DFT-r2SCAN run on monoclinic Y5Zn (C2/m, No. 12) finished: net magnetic moment μ = 0.00 μB/atom
DFT-r2SCAN run on CsSb2O4(PO4) (C2/m) finished: Bader partial charge averaged over Cs sites = 0.92 e, Bader partial charge averaged over Sb sites = 3.15 e, Bader partial charge averaged over P sites = 3.90 e, Bader partial charge averaged over O sites = -1.39 e
r2SCAN+rVV10 run on In2SnBi (P4/mmm) finished: heat of formation = 0.09 eV atom⁻¹
r2SCAN+rVV10 run on monoclinic Sr2Mg2Sb3 (C2/m, No. 12) finished: CB effective mass me* at 17° from the a* direction = 0.30 m_e, effective mass of electrons along the crystallographic b axis = 0.41 m_e, electron m* at 17° relative to the c axis = 4.2 m_e
DFT-r2SCAN run on Li6MgH8 (Fm-3m) finished: Bader partial charge averaged over Li sites = 0.88 e, Bader partial charge averaged over Mg sites = 1.65 e, Bader partial charge averaged over H sites = -0.86 e
DFT-r2SCAN run on PdAsSe (Pca21) finished: minimum As–Se interatomic distance = 2.43 Å, minimum Pd–As interatomic distance = 2.51 Å
DFT-r2SCAN run on tetragonal Y5Ni2Cu (I4/mcm, No. 140) finished: volume per atom = 23.2 Å3/atom
DFT-r2SCAN run on Li4PbRhO6 (C2) finished: E above hull = 8 meV/atom, crystal binding energy relative to isolated atoms = 4.21 eV atom⁻¹, ρ_calc = 5.94 g/cc, formation energy with SOC = -1.557 eV atom⁻¹
r2SCAN with spin–orbit coupling run on cubic SrZr3O4F6 (Fm-3m, No. 225) finished: spin splitting of the valence band = 0.00 meV, linear-in-k valence-band spin-splitting parameter = 0.00 eV Å, spin splitting ΔCB = 0.00 meV, conduction-band spin-splitting coefficient α = 0.00 eV Å
DFT-r2SCAN run on monoclinic Au7Sb (C2/m, No. 12) finished: computed Eg = 0.00 eV
r2SCAN+rVV10 run on tetragonal Sr6P3O2 (I4/mmm, No. 139) finished: imaginary part of the interband dielectric function at 3 eV = 1.5, imaginary part of the interband dielectric function at 5 eV = 6.0
DFT-r2SCAN run on Zr2O(AsO4)2 (Cmce) finished: 4d orbital population per Zr atom (occupied states) = 1.7, DOS-weighted average of E − E_VBM over occupied Zr 4d states = -3.01 eV, 4s orbital population per As atom (occupied states) = 0.5, DOS-weighted average of E − E_VBM over occupied As 4s states = -8.37 eV, 4p orbital population per As atom (occupied states) = 1.1, DOS-weighted average of E − E_VBM over occupied As 4p states = -4.67 eV
DFT-r2SCAN run on hexagonal ErOs2 (P63/mmc, No. 194) finished: heat of formation = -0.41 eV atom⁻¹
r2SCAN+rVV10 run on monoclinic HgSnS (P21/m, No. 11) finished: bulk modulus B = 22 GPa
DFT-r2SCAN run on trigonal LiTlSiF6 (P312, No. 149) finished: heat of formation = -3.11 eV atom⁻¹
r2SCAN+rVV10 run on Ba4SnI4 (C2/m), 119Sn Mössbauer spectrum finished: δ(Sn) relative to CaSnO3 or SnO2 = 1.95 mm/s, Sn quadrupole splitting = -0.26 mm/s, Vzz(Sn) = 3.03 ×10²¹ V/m², tin electric field gradient (EFG) asymmetry parameter = 0.37